Simulation summary

With PBEsol, we obtain for a slab cut parallel to the (10-11) plane of LaGa<sub>2</sub> (about 9 Å thick, with Li for the outermost Ga) an average DOS within approximately ±0.2 eV of the Fermi level of 1.001 states/eV per atom. With SevenNet-l3i5 (machine-learned potential), we obtain for a lead atom occupying a copper lattice site (site 1 of 2) in ordered CuIn<sub>0.5</sub>Al<sub>0.5</sub>S<sub>2</sub> in I-4 (1 in 8) a substitution energy E<sub>sub</sub> of 1.4 eV. With PBE, we obtain for neutral hydrogen at an interstitial site in Mo<sub>6</sub>SnS<sub>8</sub> in R-3 (30-atom cell) (remark: doubtful) an average DOS within approximately ±0.4 eV of the Fermi level of 0.401 states/eV per atom. Calculations on an atomically thin sheet of beta-zirconium chloronitride (2 layers) with PBE+D2 yield an electron affinity χ of 4.8 eV. With PW91, we obtain for Y2AlGaO6 in R-3 a hole effective mass m<sub>h</sub>* harmonically averaged over directions of 1.037 m_e. Calculations on the (001) surface of rock-salt ZrN in Fm-3m (9.2 Å film) with PBEsol (remark: doubtful: it includes the strain energy of another functional's geometry) yield a specific surface energy of 1.7 J m-2. Calculations on the (100) surface of BaNi2PAs in I4mm (4.0 Å film) with LDA yield an average DOS within approximately ±0.2 eV of the Fermi level of 0.492 states/eV per atom. With PBE, we obtain for a sulfur atom occupying a chlorine lattice site in silver monochloride in R-3m (under -3% of biaxial strain in the (111) plane, 25% S) a calculated max. energy gap near E<sub>F</sub> of 0.366 eV and a calculated gap between the highest occupied and lowest unoccupied levels of 0.000 eV. Experimentally, undoped AgCl (Fm-3m) has a band gap of 3.2 eV (indirect). Calculations on a neutral arsenic monovacancy (site 3 of 3) in ordered In<sub>0.5</sub>Ga<sub>0.5</sub>As<sub>0.75</sub>Sb<sub>0.25</sub> in P1 (32-atom cell) with PBE yield a mean outward relaxation of the nearest neighbours around the defect of -0.186 Å and a maximum host-atom displacement of 1.138 Å. With PBEsol, we obtain for a germanium atom occupying a gallium lattice site (site 1 of 2) in defect chalcopyrite mercury gallium telluride (1 in 10) a calculated max. energy gap near E<sub>F</sub> of 0.492 eV and a calculated gap between the highest occupied and lowest unoccupied levels of 0.000 eV. With PBE+D3(BJ), we obtain for an atomically thin sheet of Hf<sub>3</sub>S<sub>3</sub>Te<sub>2</sub>Se in P31m (2 layers) (remark: doubtful: the gap is so narrow that the bands may be crossed or inverted) a calculated electronic band gap of 0.0 eV. Calculations on a (010)-oriented Ga<sub>3</sub>As<sub>2</sub>Sb surface in Imm2 (18.8 Å film) with AM05 (remark: doubtful: it includes the strain energy of another functional's geometry) yield a specific surface energy of 0.6 J m-2. Calculations on Zn2SSe in Cm with r²SCAN yield a volume of 21 Å3/atom. Calculations on a zinc atom occupying a cobalt lattice site (next to 4 Co, 4 Cu and 4 Nb) in NbFeCo<sub>3</sub>Cu<sub>3</sub> in P-4m2 (8.33% Zn) with PBE yield an average DOS within approximately ±0.4 eV of the Fermi level of 0.810 states/eV per atom, a spin polarization ratio near the Fermi energy of -40.31 %, a cell spin magnetic moment of 16.24 μB and a largest local magnetic moment (spin contribution) of 2.793 μB. With PBEsol, we obtain for CuAgTl<sub>2</sub>Sn<sub>4</sub>P<sub>8</sub> in C2 an E<sub>form</sub> of 0.0 eV atom⁻¹. With LDA, we obtain for the (100) surface of Ca4PSbO in I4mm (9.1 Å film) a calculated electronic band gap of 0.6 eV.